Computed values

Formula & Space group & System & Method & Result \\
\hline
monoclinic ordered Ga0.125Al0.875P0.375As0.625 & Pm & neutral Al-site vacancy (V_Al) (site 7 of 7), supercell size: 32 atoms & PBEsol & average outward displacement of the defect's nearest neighbors -0.207 Å; maximum host-atom displacement Δr_max 0.299 Å \\
monoclinic MgHg3Zn2S6 & Cm & substitutional As impurity at the S site (As_S) (next to 2 Hg and 2 Zn), sublattice concentration 1/18 & HSE06 & calculated largest spacing between adjacent energy levels near the Fermi level 0.726 eV; M_tot per cell 1 Bohr magnetons; maximum site-projected spin moment 0.254 Bohr magnetons \\
Li3LaAs2 & - & thin film exposing the (10-10) face, ~11 Å thick, outermost Li replaced by Cu & HSE06 & calculated lowest direct band-gap energy E_dir 0.880 eV \\
tetragonal CaFAt & P4/nmm & two-dimensional crystal, 1-layer-thick film & vdW-DF2 & ionization potential (IP) 6.01 eV \\